First-principles data

compound	system	theory	remark	shift on doping of the fourth-lowest level into which the valence band edge splits [eV]	spectral weight of the fourth-lowest level into which the valence band edge splits [%]
Si3Ge (P-4m2) with In on 0.694% of the Si sites (2.5×10²⁰ cm⁻³)	ordered alloy, periodic array of neutral dopants, site beside 2 Si and 2 Ge, at the undoped r2SCAN lattice, site symmetry mm2, no spin-orbit coupling	LAK on r2SCAN geometries	not checked against measurements; another form is close in energy, and other methods may prefer it	0.141	34
In2O3 (Ia-3) with Si on 6.25% of the In sites (1.9×10²¹ cm⁻³)	periodic array of neutral dopants, site beside 6 O, at the undoped r2SCAN lattice, site symmetry -3, no spin-orbit coupling	r2SCAN	not checked against measurements; another form is close in energy, and other methods may prefer it	0.113	20